DFT results

Q: What does r2SCAN+U give for CuMg30ZnO32 (Pmmm)?
A: The E_form is -2.93 eV/atom.

Q: What does r2SCAN give for La2Sc4Sn3O2 (I4/mmm)?
A: The number of electrons in occupied 5s states per Sn atom is 1.4, the DOS-weighted average of E − E_F over occupied Sn 5s states is -7.59 eV, the number of electrons in occupied 5p states per Sn atom is 3.2, the DOS-weighted average of E − E_F over occupied Sn 5p states is -2.04 eV, the number of electrons in occupied 2p states per O atom is 5.0 and the DOS-weighted average of E − E_F over occupied O 2p states is -5.49 eV.

Task: estimate the r2SCAN + spin-orbit coupling result for CoHf6N4 (Cmcm).
Answer: Co orbital magnetic moment (spin quantization axis along c) 0.049 μ_B and Co orbital moment for magnetization along the a axis 0.039 μ_B

Q: What does r2SCAN give for MnFe3 (P63/mmc)?
A: The net magnetization is 0.75 μB per atom.

Task: estimate the HSE06 result for BaO (P63/mmc).
Answer: calculated direct gap E_g^dir 3.68 eV and calculated band gap with SOC 3.63 eV
Experimentally, BaO (Fm-3m) has a band gap of 4.2 eV (single crystal). Experimentally, BaO (NaCl type, Fm-3m) has a smallest direct gap of 3.98 eV (single crystal, 2 K, direct gap at X point).

Q: What does r2SCAN give for Zr2CuGa3 (P63/mmc)?
A: The main component V_zz of the EFG tensor at Zr is 0.07 ×10²¹ V/m², the EFG asymmetry parameter η at the Zr site is 0.00, the absolute value of the nuclear quadrupole coupling constant of zirconium is 0.317 MHz, the highest ν_NQR(Zr) is 0.095 MHz, the main component V_zz of the EFG tensor at Cu is 2.40 ×10²¹ V/m² and the EFG asymmetry parameter η at the Cu site is 0.00.

Q: What does r2SCAN shifted to the HSE06 gap give for Cu2MgO4 (I41/amd)?
A: The calculated onset–gap separation (E_onset − E_gap) is 0.30 eV, the absorption threshold for vertical transitions at α = 10 μm⁻¹ is 3.13 eV, the direct absorption coefficient at 589 nm is 0.00 per μm and the photovoltaic efficiency limit of a 0.5 μm film from direct optical transitions is 6.8 %.

Task: estimate the r2SCAN+U result for CrSb3(PO4)6 (R3).
Answer: hull distance 0.0 meV/atom, density ρ 3.71 g/cm3 and SOC-corrected formation energy -2.204 eV/atom

Task: estimate the r2SCAN result for Cr3Si4 (I4/mmm).
Answer: D(E_F) 0.36 per eV per atom

Q: What does r2SCAN+rVV10 give for C12H24CdN10O10 (P-1)?
A: The hull distance is 164 meV/atom, the cohesive energy E_c is 4.47 eV/atom and the density ρ is 1.94 g/cm3.

Q: What does r2SCAN give for Ga2Al (C2/m)?
A: The E_form is 0.07 eV/atom.

Task: estimate the r2SCAN result for VAgZn2 (P4/mmm).
Answer: d_NN(V–Zn) 2.73 Å and first-neighbor distance r(Ag–Ag) 2.74 Å

Q: What does r2SCAN give for LaPd2Zn4 (P42/mnm)?
A: The La 5d projected DOS at the Fermi level (states/eV per La atom) is 0.86, the La 4f projected DOS at the Fermi level (states/eV per La atom) is 0.086, the Pd 4d projected DOS at the Fermi level (states/eV per Pd atom) is 0.12 and the Zn 3d projected DOS at the Fermi level (states/eV per Zn atom) is 0.007.

Task: estimate the r2SCAN result for Ti4O3N (Pm-3m).
Answer: R at λ = 450 nm 78 %, R at λ = 550 nm 83 %, R at λ = 633 nm 82 % and R at λ = 650 nm 81 %

Q: What does r2SCAN+rVV10 give for C4H13Na5O16P2 (C2/c)?
A: The number of electrons in occupied 2p states per O atom is 4.9 and the O 2p-band center vs. VBM (occupied states) is -2.63 eV.

Q: What does r2SCAN+rVV10 give for C10H6Br2 (Pnma)?
A: The ⟨V_Bader⟩(C) is 10.9 Å³, the ⟨V_Bader⟩(H) is 6.4 Å³ and the ⟨V_Bader⟩(Br) is 36.5 Å³.